DFT results

N3≡Ga• + SH near the polar-face SiO₂/GaN interface, 0.6 Å into the GaN from interface 1, the Ga face, (0001), of GaN against SiO2 by TASK (remark: one site in one model; one charge is only metastable; a lower structure may be missing; the passivant also bonds to other atoms; a nearby site is lower; a lower state of another sort isn't counted; its depth differs with its charge; the same calculation in HSE06 missed its lab check) -> thermodynamic charge-state transition energy (+2/0) from the valence band top of GaN -0.18 eV, thermodynamic charge-state transition energy (+1/0) from the valence band top of GaN -0.64 eV
near-interface N dangling bond with mixed back bonds (two Si, one Ga) for Si₃N₄ on polar-oriented GaN, 1.3 Å into the amorphous Si3N4 from interface 1, the Ga face, (0001), of GaN against Si3N4 by hybrid DFT (HSE06) (remark: one site in one model; the carrier is trapped on other atoms nearby; this method missed its lab check) -> thermodynamic charge-state transition energy (0/-1) from the valence band top of GaN 1.05 eV, conduction band minimum of GaN minus the (0/-1) charge transition level 2.16 eV, ε(0/-1) − E_VBM, a-Si₃N₄ 0.56 eV, E_CBM(a-Si₃N₄) − ε(0/-1) 3.88 eV